Within HSE06, tetragonal LaNO2Si in P4/mmm is found to have a formation enthalpy of -2.37 eV atom⁻¹.
Within r²SCAN+rVV10, orthorhombic As2InRb3 in Ibam (temperature: 300) is found to have a κ_L,c(300 K) from DFT (r2SCAN) + phonon BTE of 0.87 W/m-K.
hexagonal RbTe2Y in P63/mmc was studied in HSE06 with spin-orbit coupling where it matters, over all directions, where its electron effective mass m* equals 0.52 mₑ.
Within r²SCAN+rVV10, layered hexagonal MgMoN2 is found to have a bulk modulus of 269 GPa.
Within r2SCAN, tetragonal BiRa4Sn in P4/mmm is found to have a volumetric mass density of 6.33 g/cm3, an E_coh of 2.62 eV atom⁻¹ and a total density of states (TDOS) at E_F of 0.278 per eV per atom.
Within TASK, monoclinic AgInO8Se2 in C2/m is found to have a calculated E_g,dir^TASK − E_g,fund^TASK of 0.16 eV.
Measurements on CaNiBN (P4/nmm) find a density of 4.309 g/cm³ (tetragonal, from X-ray cell). CaNiBN in P4/nmm was studied in r2SCAN, where its volumetric mass density equals 4.40 g/cm3, its E_coh equals 5.41 eV atom⁻¹ and its total density of states (TDOS) at E_F equals 0.117 per eV per atom.
tetragonal BiCaMg2N in P4/mmm (temperature: 300, grain: 50) was studied in Boltzmann equation in PET-MAD, on a structure that the potential relaxed and DFT didn't, where its Tr(κ_L)/3 at room temperature (BTE, ML interatomic potential) equals 5.33 W/m-K, its MLIP-BTE lattice thermal conductivity κ_L in the best-conducting direction at room temperature equals 5.81 W/m-K, its κ_L along the lowest-κ direction at room temperature (MLIP, BTE) equals 4.36 W/m-K, its κ_L anisotropy (max/min) at room temperature from the phonon BTE with an ML potential equals 1.33, its average isotopically pure lattice thermal conductivity at room temperature (BTE, machine-learning potential) equals 5.41 W/m-K and its mean ratio of phonon linewidth to phonon frequency at room temperature from the Boltzmann equation with MLIP force constants equals 2.39 %.
cubic Al2O12Si3Sr3 in Ia-3d (temperature: 600) was studied in Boltzmann equation in PET-MAD, on a structure that the potential relaxed and DFT didn't, where its off-diagonal share of the lattice thermal conductivity at 600 K in an MLIP-based BTE calculation equals 28.92 %, its MLIP-BTE ratio of four-phonon to total scattering for heat-conducting modes at T = 600 K equals 5.8 %, its Λ_50 at 600 K (phonon BTE, MLIP) equals 32.0 nm, its BTE-calculated a-axis lattice thermal conductivity κ_L at T = 600 K using a machine learning potential (MLP) equals 3.80 W/m-K, its MLIP-BTE κ_l ∥ b at 600 K equals 3.80 W/m-K and its c-axis phonon thermal conductivity κ_ph at T = 600 K (Boltzmann transport equation, MLFF) equals 3.80 W/m-K.
triclinic (C2H6)(CH4)(HCl)2(PBrF2) in P-1 was studied in r²SCAN+rVV10, where its bulk modulus equals 6 GPa.
Within DD-r²SCANH with spin-orbit coupling, monoclinic O6TeTi2 in C2 is found to have a calculated VBM–CBM gap of 2.95 eV.
Within r2SCAN, tetragonal AlNiTa4 in I422 is found to have a volumetric mass density of 13.78 g/cm3, a formation energy ΔE_cp relative to the most competing phases of 75 meV/atom, an E_coh of 6.88 eV atom⁻¹ and a total density of states (TDOS) at E_F of 1.04 per eV per atom.